Calculated properties

NiTi2 (Fm-3m), (111) surface, 10.0 Å film
functional: PBE
work function: 2.25 eV

WGe$_{2}$ (I4/mmm, no. 139), (100) slab, 8.4-Å-thick slab
functional: optB86b-vdW
work function: 4.85 eV

Co, (111) film, about 8 Å thick, with Rh for the outermost Co
functional: PBE
remark: doubtful
work function: 5.18 eV

CoAl (P6$_{3}$/mmc, no. 194), (10$\bar{1}$0) slab, 7.0-Å-thick slab
functional: PBE
remark: doubtful: the cells may differ in a second way, such as a distortion that only some of them made, so their differences needn't come from the stated change
work function: 4.36 eV